First-principles data

r²SCAN+rVV10 run on cubic NiGeS in #198 finished: enthalpy of formation = -0.43 eV per atom
DFT (r2SCAN) run on monoclinic GaGeO2N in #12 finished: enthalpy of formation = -1.29 eV per atom
DFT (r2SCAN) run on hexagonal Zr3AsSe2 in #187 finished: enthalpy of formation = -1.44 eV per atom
r²SCAN+rVV10 run on CdZnAs4 in P41 finished: enthalpy of formation = -0.14 eV per atom
DFT (r2SCAN) run on hexagonal ordered Na0.5Li0.5C6 in #191 finished: enthalpy of formation = -0.01 eV per atom
DFT (r2SCAN) run on MnNi4Al2Ge in R-3m finished: enthalpy of formation = -0.43 eV per atom
hybrid DFT (HSE06) run on TiSi39C40 in Pmm2 finished: enthalpy of formation = -0.26 eV per atom
DFT (r2SCAN) run on monoclinic Y3CP in #12 finished: enthalpy of formation = -0.94 eV per atom
r²SCAN+rVV10 run on hexagonal ordered Cd0.75Zn0.25S in #186 finished: enthalpy of formation = -0.83 eV per atom
DFT (r2SCAN) run on ilmenite-type ZnSiO3 in #148 finished: enthalpy of formation = -2.38 eV per atom; vs experiment: ZnSiO3 (phase not stated): formation enthalpy -294.6 kcal/mol (298 K)
DFT (r2SCAN) run on orthorhombic V3BN in #62 finished: enthalpy of formation = -0.97 eV per atom
DFT (r2SCAN) run on orthorhombic ScNb2O2N3 in #63 finished: enthalpy of formation = -2.09 eV per atom